Crystal  Symmetry  Case  Functional  Remark  Result
hexagonal Rh₃Sn₂Y  #191  -  r2SCAN  -  calculated density 9.09 g/cm³; signed distance to the hull of all other phases (positive above) 89 meV/atom; cohesion energy 5.13 eV atom⁻¹; DOS(EF) 0.38 per eV per atom
(110) orthorhombic Al₂HfO₅ surface  #63  against: GaAs  r2SCAN  a learned potential puts a cut that couldn't be used 0.23 J/m² lower; the crystal distorts in a learned potential  ionisation potential from a semi-local functional 6.65 eV; CBM depth below vacuum (semi-local functional) 0.83 eV
(231) orthorhombic Hg₅La₂Pd₃ surface  #72  -  r2SCAN  -  surface energy σ 0.80 J/m2
(001) monoclinic Au₈PdPt₆Ru₆ surface  #12  slab: large  r2SCAN  -  hydrogen adsorption energy calculated with the r²SCAN functional -0.04 eV; ΔE_ads(OOH) at the r²SCAN level 4.38 eV; ΔE(H*) − ΔE(OOH*) computed with r2SCAN -4.42 eV
trigonal Cu₃₃Y₄  #164  -  r2SCAN  -  calculated density 8.21 g/cm³; signed distance to the hull of all other phases (positive above) 19 meV/atom; cohesion energy 4.02 eV atom⁻¹; DOS(EF) 0.43 per eV per atom
CsGaTe2  C2/c  -  r²SCAN+rVV10  -  calculated band gap 1.65 eV
hexagonal Lu₂O₂Se  #194  -  r²SCAN+rVV10  -  magnetic moment 0.00 μB/atom
rhombohedral As₄C₅Ti₇  #166  -  r2SCAN  -  calculated density 5.59 g/cm³; signed distance to the hull of all other phases (positive above) 145 meV/atom; cohesion energy 5.90 eV atom⁻¹; DOS(EF) 0.48 per eV per atom